{"compound": "Ba2CN2BrI", "space_group": "Cm", "method": "r2SCAN", "remark": "doubtful", "electron effective mass [mₑ]": 0.46}
{"compound": "Hg₃SSe₂", "space_group": "#15", "method": "r2SCAN", "electron effective mass [mₑ]": 0.31}
{"compound": "SnSiO₃", "space_group": "#148", "method": "PBEsol", "electron effective mass [mₑ]": 0.85}
{"compound": "Mg₂HgZnS₄ (magnesium mercury zinc sulfide)", "space_group": "#160", "method": "r2SCAN", "electron effective mass [mₑ]": 0.21}
{"compound": "CaTlSeBr", "space_group": "#160", "method": "LDA (VWN)", "electron effective mass [mₑ]": 1.21}
{"compound": "Sc₂Se₂Te", "space_group": "#71", "method": "WC", "electron effective mass [mₑ]": 0.55}
{"compound": "Bi3SbS4Br4", "space_group": "P1", "method": "HSE06+D3(BJ)", "electron effective mass [mₑ]": 0.30}
{"compound": "KLi₂AsS₄", "space_group": "#121", "method": "r2SCAN", "electron effective mass [mₑ]": 0.61}
{"compound": "Cu2MgSiSeSTe2", "space_group": "Cm", "method": "TASK", "electron effective mass [mₑ]": 0.29}
{"compound": "TiSi₂C₃", "space_group": "#156", "method": "GLLB-SC", "remark": "doubtful", "electron effective mass [mₑ]": 0.98}
{"compound": "Ba3S2Te", "space_group": "P-3m1", "method": "PBEsol", "electron effective mass [mₑ]": 0.40}
{"compound": "ScInAlN3", "space_group": "P-3m1", "method": "PBEsol", "electron effective mass [mₑ]": 0.40}